Calculated properties

Q: What does r2SCAN give for Yb(HF)(BF4)2F [P21/m]?
A: The electron DOS mass m_de is 17 mₑ, the N_c at 300 K is 1.7e+21 per cm³, the separation between the lowest conduction band and the next one of the same spin is 0.00 eV, the density of states effective mass of holes is 15 mₑ, the N_V (300 K) is 1.5e+21 per cm³ and the VB1–VB2 splitting in the spin channel of the VBM is 0.00 eV.